Computed values

When the (11-21) surface plane of ScRhGe in P-62m, #189 is calculated with r²SCAN, the surface energy γ is 1.6 J/m^2.
When the (1 1 0) surface plane of MgAg5Al2 in I4/mmm, #139 is calculated with r²SCAN, the surface energy γ is 0.9 J/m^2.
We ran r2SCAN+rVV10 on the (1 0 5) surface plane of Tb3As2S in Immm, #71 and found that its surface energy γ is 1.1 J/m^2.
When the (2 0 -1) surface plane of Ni2CoSe4 in Cm, #8 is calculated with r2SCAN+rVV10, the surface energy γ is 0.6 J/m^2.
When the (1 3 1) surface plane of W2Si in Fddd, #70 is calculated with r2SCAN+rVV10, the surface energy γ is 3.2 J/m^2.
When the (0 2 1) surface plane of Zn5In2S8 in P2, #3 is calculated with r²SCAN, the surface energy γ is 0.6 J/m^2.
We ran r2SCAN+U on the (100) surface of BaMgScF7 in P21/c and found that its surface energy γ is 0.5 J/m^2.
We ran r2SCAN+rVV10 on the (130) surface of Cs2Rb2O in Pbam (remark: perhaps lowered by a distortion) and found that its surface energy γ is 0.1 J/m^2.
When the (1 0 0) surface plane of Hf2AlSi in Amm2, #38 is calculated with r²SCAN, the surface energy γ is 2.0 J/m^2.
We ran r2SCAN+U on the (10-17) surface plane of ilmenite-type MgTiO3 and found that its surface energy γ is 1.2 J/m^2.
We ran r²SCAN on the (0 1 1) surface plane of Zn2GeO4 in Pnma, #62 and found that its surface energy γ is 0.8 J/m^2.
When the (0 2 1) surface plane of Ca2Ag5 in Ibam, #72 is calculated with r²SCAN, the surface energy γ is 0.8 J/m^2.